First-principles data

Task: estimate the r2SCAN result for tetragonal TiTaCu (space group No. 129).
Answer: calculated energy band gap 0.00 eV

Q: What does HSE06 give for Sb substituting for Sn (next to 4 Ge) in Sn2Ge9Si (space group Cm) (1 in 4)?
A: The ΔE$_{sub}$ is 0.70 eV.

Q: What does LDA give for the point defect Ag$_{\mathrm{Au}}^{0}$ (site 2 of 2) in orthorhombic Au$_{2}$Ag (space group No. 62) (24-atom cell)?
A: The electronic DOS in a window of about ±0.4 eV centered on the Fermi energy is 0.267 states/eV per atom.

Q: What does r2SCAN+rVV10 give for the (110) surface of Fr3FeF6 (space group Fm-3m) (6.8 Å film)?
A: The highest spin magnetic moment among all atomic sites is 4.133 μB.